Calculated properties

crystal; symmetry; system; theory; remark; result
PdAu₉Ag₂; #123; Ga_Au defect (site 3 of 4), 1 in 36; DFT (PBEsol); -; density of states within about 0.4 eV of the Fermi level 0.292 states/eV per atom
KNa2Cu3P2; R-3m; neutral H interstitial, 32-atom cell, from the pure elements; DFT (PBEsol); -; formation energy 0.62 eV
Ti₆PtSn; #200; neutral V_Sn defect, 32-atom cell; r2SCAN+SOC; -; density of states within about 0.4 eV of the Fermi level 1.138 states/eV per atom
VW8; I4/mmm; (110) surface, 6.6 Å film; HSE06 hybrid DFT; -; work function 4.94 eV
Sr₆ZnIn; #12; K_Sr defect (12-fold site), 1 in 24; DFT (PBEsol); -; substitution energy 0.38 eV
ordered Zr₀.₅Ti₀.₅GeO₄; #35; Sb_Ge defect (site 1 of 2), 1 in 4; DFT (PBEsol); doubtful; mean distance from the doped site to its 6 nearest neighbours 2.014 Å
Pd₁₁SiIn₄; #8; close pair; DFT (PBEsol); doubtful: the reference from which the result counts may be unsound; interaction energy of the pair (negative for attraction) -0.884 eV
SnSiGe2; Cm; -; r2SCAN0; -; "calculated widest gap near the Fermi level 1.371 eV; calculated gap between filled and empty levels 1.371 eV"